First-principles data

Q: What does r2SCAN on r2SCAN+rVV10 geometries give for a C atom (in C7H8OSi; bonded to 3 H and O) of the adsorbed product of the step O-H* + O-SiPh(OMe)2* → (O)2SiPh(OMe)* + MeOH (earlier: SiPh(OMe)3 binds at O-H and loses OMe as MeOH) on amorphous SiO2 surface with OH at an areal density of 4.1 nm⁻² (adsorbed at a surface density of 0.69 × 10¹⁴ per cm²) (remark: one small patch, and a learned potential made the glass; the surface is metastable, as it has a lower form; the product may have lower forms)?
A: The Bader charge of C (ground state) is 0.52 e, the Bader charge of C (with the core hole, counting its charge) is -0.61 e and the adsorbate's gain of Bader electrons with the core hole (which overstates the charge transfer) is 0.09.

Q: What does r2SCAN on r2SCAN+rVV10 geometries give for a C atom (bonded to O, and to Ru of the surface) of intact adsorbed CO on pristine Ru(0001) (adsorbed at a surface density of 0.99 × 10¹⁴ per cm²)?
A: The Bader charge of C (ground state) is 0.89 e, the Bader charge of C (with the core hole, counting its charge) is 0.23 e and the adsorbate's gain of Bader electrons with the core hole (which overstates the charge transfer) is 1.06.